DFT results

[r2SCAN+DMFT at 600 K with no U on the anions, paramagnetic, at long wavelengths] tetragonal LiPdCrO4 [P4_122, tetragonal], double counting: following, bands: r2scan, kelvin: 600, wavelength: 633: long-wavelength refractive index from DMFT = 2.69
[r2SCAN+DMFT at 600 K with no U on the anions, paramagnetic, at long wavelengths] tetragonal TaVO4 [I4_1md, tetragonal], double counting: following, bands: r2scan, kelvin: 600, wavelength: 633: long-wavelength refractive index from DMFT = 2.45
[r2SCAN+DMFT at 600 K with no U on the anions and a fixed double counting, paramagnetic, at long wavelengths] monoclinic NaMn2Te3 [C2/m, monoclinic]: long-wavelength refractive index from DMFT = 3.10